Si(100)-(2×1), with one H on each dimer atom, then modified (H replaced by Cl: 0.8 per nm²), recoil ejection of Cl from the surface, kick along the outward normal to the Cl atom, which has 1 Cl-Si bond to the surface and is outermost, 1.18 nm² cell at 0 K | DFT (r2SCAN) (remark: Bader's method divides the host's own bonds unreliably) | mean Bader charge of the Si bonded to it (before the kick) 0.57 e